Simulation summary

Mo2WTiSi4 (space group Pmm2); r2SCAN; ρ_calc: 7.527 g/cm3; mean nearest-neighbour distance: 2.534 angstrom; unit cell dimension a: 3.113 angstrom; b-axis length: 7.403 angstrom; length of lattice vector c: 5.130 angstrom; mean bond length between the Mo site and its 12 nearest neighbours: 2.793 angstrom
In3SbSeS (space group Cmcm); r2SCAN; ρ_calc: 6.292 g/cm3; mean nearest-neighbour distance: 2.761 angstrom; unit cell dimension a: 5.928 angstrom; b-axis length: 17.32 angstrom; length of lattice vector c: 5.935 angstrom; mean Se–neighbor distance (6 nearest neighbors): 2.964 angstrom
InGaAt6 (space group C2); r2SCAN+D3(BJ); ρ_calc: 7.274 g/cm3; mean nearest-neighbour distance: 2.917 angstrom; unit cell dimension a: 7.354 angstrom; b-axis length: 12.77 angstrom; length of lattice vector c: 7.398 angstrom; lattice angle β of the conventional cell: 108.3 °
RhCu7 (space group P4/mmm); r2SCAN; ρ_calc: 9.643 g/cm3; mean nearest-neighbour distance: 2.529 angstrom; unit cell dimension a: 3.621 angstrom; length of lattice vector c: 7.194 angstrom; mean bond length between the Rh site and its 12 nearest neighbours: 2.577 angstrom
KLu2NbO6 (space group C2/m); r2SCAN; ρ_calc: 7.156 g/cm3; mean nearest-neighbour distance: 2.066 angstrom; unit cell dimension a: 12.13 angstrom; b-axis length: 5.489 angstrom; length of lattice vector c: 8.372 angstrom; lattice angle β of the conventional cell: 105.7 °
InNbO4 (space group Cmcm); r2SCAN; ρ_calc: 5.076 g/cm3; mean nearest-neighbour distance: 1.890 angstrom; unit cell dimension a: 6.014 angstrom; b-axis length: 8.874 angstrom; length of lattice vector c: 6.662 angstrom; mean bond length between the Nb site and its 4 nearest neighbours: 1.855 angstrom
Mg2ZnCu2O5 (space group Imm2); r2SCAN; ρ_calc: 4.591 g/cm3; mean nearest-neighbour distance: 1.952 angstrom; unit cell dimension a: 3.166 angstrom; b-axis length: 15.60 angstrom; length of lattice vector c: 4.705 angstrom; mean bond length between the Cu site and its 4 nearest neighbours: 1.969 angstrom
NaLi3Br4 (space group Pm-3m); PBEsol; ρ_calc: 3.493 g/cm3; mean nearest-neighbour distance: 2.785 angstrom; unit cell dimension a: 5.570 angstrom; mean Na–neighbor distance (6 nearest neighbors): 2.785 angstrom; mean Li–neighbor distance (6 nearest neighbors): 2.785 angstrom
YLu3C2F4 (space group Cm); r2SCAN; ρ_calc: 7.637 g/cm3; mean nearest-neighbour distance: 2.332 angstrom; b-axis length: 3.485 angstrom; length of lattice vector c: 6.034 angstrom; mean bond length between the Y site and its 6 nearest neighbours: 2.400 angstrom
HgRhF6 (space group R-3); r2SCAN; ρ_calc: 6.193 g/cm3; mean nearest-neighbour distance: 1.965 angstrom; unit cell dimension a: 5.147 angstrom; length of lattice vector c: 14.64 angstrom; mean bond length between the Hg site and its 6 nearest neighbours: 2.309 angstrom; vs experiment: a = 5.133 Å (LiSbF6 type)
CaGa2SiP4 (space group I-42m); r2SCAN; ρ_calc: 3.119 g/cm3; mean nearest-neighbour distance: 2.343 angstrom; unit cell dimension a: 5.888 angstrom; length of lattice vector c: 10.18 angstrom; average P nearest-neighbor distance: 2.233 angstrom
CsBaSrO6I (space group R3); PBEsol; ρ_calc: 5.217 g/cm3; length of lattice vector c: 17.18 angstrom; mean Sr–neighbor distance (6 nearest neighbors): 2.497 angstrom; mean Ba–neighbor distance (6 nearest neighbors): 2.775 angstrom